When a Si vacancy near the SiO<sub>2</sub>/4H-SiC(1-100) interface (2.1 Å inside the 4H-SiC as measured from interface 2, site with 4 bonds to C) is calculated with HSE06 (remark: one site in one model; this method missed its lab check), the isotropic hyperfine constant a<sub>iso</sub> for C-13 on the atom carrying the most spin, charge state -2 is 71.7 MHz.

When the C interstitial near the Al<sub>2</sub>O<sub>3</sub>/4H-SiC(0001) interface (depth 4.0 Å in the amorphous Al<sub>2</sub>O<sub>3</sub> from interface 2 with the C-face (000-1) 4H-SiC, bonds to 1 Al and 2 O when charged +2, to 5 Al when charged -4) is calculated with HSE06 (remark: one site in one model; its depth differs with its charge; this method missed its lab check), the isotropic hyperfine constant a<sub>iso</sub> for C-13 on the atom carrying the most spin, charge state -3 is 95.9 MHz.